compound; symmetry; functional; result
Fe2Cu2Al3; No. 65; r2SCAN; net spin moment 0.00 Bohr magnetons per atom
Rb2LaNpSe4; No. 10; r2SCAN+rVV10; V/N 32.8 Å^3/atom
RbMnHP3O10; No. 15; r2SCAN+U; "magnitude of the Mn quadrupole coupling constant 50.8 MHz; highest Mn NQR frequency 14.6 MHz; zz component of the H electric-field-gradient tensor in its principal axis system 0.59 ×10²¹ V/m²; H quadrupolar asymmetry parameter ηQ 0.51; magnitude of the H quadrupole coupling constant 0.041 MHz; highest H NQR frequency 0.036 MHz"
NaPaSe2S; No. 63; HSE06; theoretical electronic band gap 2.21 eV
UTa3O10; Fddd; r2SCAN+U; "2p orbital population per O atom (occupied states) 4.8; VBM-referenced center of mass of the occupied O 2p partial DOS -3.61 eV"
EuMn7O12; No. 204; r2SCAN+U; "zz component of the O electric-field-gradient tensor in its principal axis system -7.30 ×10²¹ V/m²; O quadrupolar asymmetry parameter ηQ 0.53; magnitude of the O quadrupole coupling constant 4.52 MHz; highest O NQR frequency 1.29 MHz"
Ca2LaAg3; No. 123; r2SCAN; "color coordinate L* 79; a* coordinate in CIELAB color space -4; CIELAB yellow-blue coordinate b* 7; colour coordinate C* (CIELAB) 8"
Zr2IrGe; No. 11; r2SCAN; "4p orbital population per Ge atom (occupied states) 3.2; centroid of the occupied Ge 4p PDOS (EF = 0) -3.12 eV"
TiV2S6; No. 12; r2SCAN+rVV10; DOS at EF 0.24 per eV per atom
BaYAuS3; No. 63; r2SCAN shifted to the HSE06 gap; "theoretical offset of the absorption onset above the band gap 0.31 eV; direct absorption edge (α = 10 μm⁻¹) 3.54 eV; direct absorption coefficient at 589 nm 0.00 per μm; photovoltaic efficiency limit of a 0.5 μm film from direct optical transitions 6.5 %"
YSc4S5; No. 71; r2SCAN; "NN Sc–S separation 2.59 Å; NN Y–S separation 2.65 Å"
TaCuGa; No. 38; r2SCAN; "⟨V_Bader⟩(Ta) 16.2 Å^3; ⟨V_Bader⟩(Cu) 12.5 Å^3; ⟨V_Bader⟩(Ga) 13.9 Å^3"
C8H10K2O10; No. 14; r2SCAN+rVV10; "shear modulus 15.1 GPa; E-modulus 38.6 GPa; Poisson coefficient 0.28; volumetric mass density 1.99 g/cm3; modulus of hydrostatic compression 24.8 GPa; universal anisotropy index A^U 1.7"
Ag3RuCl8; R-3m; r2SCAN+rVV10; V/N 23.5 Å^3/atom
FeMo3S4; No. 2; r2SCAN; "44 component of the elastic stiffness tensor in Voigt notation 45.5 GPa; 55 component of the elastic stiffness tensor in Voigt notation 40.8 GPa; 66 component of the elastic stiffness tensor in Voigt notation 33.2 GPa; 14 component of the elastic stiffness tensor in Voigt notation 3.4 GPa; 15 component of the elastic stiffness tensor in Voigt notation 30.9 GPa; 16 component of the elastic stiffness tensor in Voigt notation -3.4 GPa"
CaBi2F12; P-1; r2SCAN+rVV10; "band gap pressure coefficient -67.2 meV/GPa; theoretical volumetric deformation potential of the energy gap 1.28 eV; theoretical volume deformation potential of the minimum direct band gap 1.26 eV; modulus of hydrostatic compression 19.1 GPa"